Calculated properties

Within AM05, GaIn2ScO6 [R3, #146] is found to have a hole eff. mass (directional harmonic avg.) of 1.997 m_e.

Within DFT (PBEsol), wurtzite MgTe [P63mc] is found to have a hole eff. mass (directional harmonic avg.) of 0.439 m_e.

Within DFT-LDA, SnTeO4 [Cmmm, #65] is found to have a hole eff. mass (directional harmonic avg.) of 0.615 m_e.

CSi2O6 [C222, #21] was studied in SCAN (remark: doubtful), where its hole eff. mass (directional harmonic avg.) equals 2.342 m_e.

Sn2NiPtZr2 [R3m, #160] (ε_[1-100] = +3%, uniaxial) was studied in DFT (PBE), where its hole eff. mass (directional harmonic avg.) equals 0.562 m_e, its E_strained − E_unstrained equals 9.133 meV atom⁻¹ and its axial stress under uniaxial loading (tensile positive) equals 4.719 GPa.

Within mBJ, anatase (titanium(IV) oxide) (-0.8% biaxial strain parallel to (100)) is found to have a hole eff. mass (directional harmonic avg.) of 1.865 m_e. As measured, unstrained TiO2 (anatase, I41/amd) has a hole mass of 0.8 m_e (298 K).

Within DFT-LDA, ordered Ge1.5Si1.5N4 [Pm, #6] (-1.5% biaxial strain parallel to (001)) is found to have a hole eff. mass (directional harmonic avg.) of 1.243 m_e.

Within DFT (PBE), Hf2PbBaO6 [P4/mmm, #123] (-3% (001) biaxial strain, out-of-plane dimension fixed) (remark: doubtful) is found to have a hole eff. mass (directional harmonic avg.) of 0.742 m_e.

Ta2HfCaO8 [P2, #3] (ε_[001] = -2.4%, uniaxial) was studied in optB88-vdW (remark: doubtful), where its hole eff. mass (directional harmonic avg.) equals 2.916 m_e.

AlGaInP3 [Cm, #8] (+1.6% (100) biaxial strain, out-of-plane dimension fixed) was studied in DFT (PBEsol), where its hole eff. mass (directional harmonic avg.) equals 0.237 m_e, its E_strained − E_unstrained equals 6.201 meV atom⁻¹ and its direction-averaged in-plane stress σ_ip (positive for tension) equals 2.836 GPa.

Within DFT (PBE), ordered Hf0.25Zr0.75O2 [Pmm2, #25] (+2% biaxial strain parallel to (001)) (remark: doubtful) is found to have a hole eff. mass (directional harmonic avg.) of 1.423 m_e.

HfZn2SiO6 [R3, #146] (at p = 4 GPa) was studied in GLLB-SC (remark: doubtful), where its hole eff. mass (directional harmonic avg.) equals 3.371 m_e.

GeSi7 [R3m] (-1.6% biaxial strain in the (0001) plane) was studied in DFT (PBEsol) (remark: doubtful: the gap is so narrow that the bands may be inverted), where its hole eff. mass (directional harmonic avg.) equals 0.206 m_e.

Within DFT (PBEsol), HfSnO4 [P-421m, #113] (uniaxial [110] strain of +3%, laterally clamped) is found to have a hole eff. mass (directional harmonic avg.) of 1.740 m_e, an E_strained − E_unstrained of 12.93 meV atom⁻¹ and an axial stress under uniaxial loading (tensile positive) of 11.22 GPa.

Within LAK, Ga2InBN4 [P3m1, #156] is found to have a hole eff. mass (directional harmonic avg.) of 0.552 m_e.

Within DFT (PBEsol), Al4PAsSb2 [Cm] (+2% biaxial strain in the (100) plane) is found to have a hole eff. mass (directional harmonic avg.) of 0.195 m_e, an E_strained − E_unstrained of 8.023 meV atom⁻¹ and a direction-averaged in-plane stress σ_ip (positive for tension) of 2.499 GPa.

YCrO3 (yttrium orthochromite) [Pnma, #62] (+1% biaxial strain parallel to (100)) was studied in r2SCAN meta-GGA (remark: not the ground state), where its hole eff. mass (directional harmonic avg.) equals 2.674 m_e, its maximum local spin moment equals 2.829 μ_B, its E_strained − E_unstrained equals 2.069 meV atom⁻¹ and its direction-averaged in-plane stress σ_ip (positive for tension) equals 3.204 GPa. Measurements on unstrained YCrO3 (Pnma) find an ordered moment of 2.96 μB (for Cr, 4.2 K).

Within PW91, tetragonal perovskite barium metatitanate (remark: doubtful) is found to have a hole eff. mass (directional harmonic avg.) of 1.220 m_e.

An ultrathin sheet of GeS (germanium(II) sulfide) was studied in WC, where its hole eff. mass (directional harmonic avg.) equals 0.177 m_e.

CuAgCl2 [P3m1, #156] (+3.6% (0001) biaxial strain, out-of-plane dimension fixed) was studied in r2SCAN meta-GGA (remark: doubtful), where its hole eff. mass (directional harmonic avg.) equals 1.318 m_e.

Within r2SCAN meta-GGA, AgSrSF [P4/nmm, #129] (remark: doubtful) is found to have a hole eff. mass (directional harmonic avg.) of 0.890 m_e.

AuKS [Cmcm, #63] (ε_[001] = -1.6%, uniaxial) was studied in DFT (PBEsol), where its hole eff. mass (directional harmonic avg.) equals 0.832 m_e.

Within DFT (PBEsol), ZrAl2SrO6 [P4/mmm, #123] (at p = 3 GPa) is found to have a hole eff. mass (directional harmonic avg.) of 0.762 m_e.

ordered SrHf0.5Ti0.5O3 [Fm-3m, #225] (+2.4% (001) biaxial strain, out-of-plane dimension fixed) was studied in DFT (PBE) (remark: doubtful), where its hole eff. mass (directional harmonic avg.) equals 1.310 m_e and its E_strained − E_unstrained equals 17.30 meV atom⁻¹.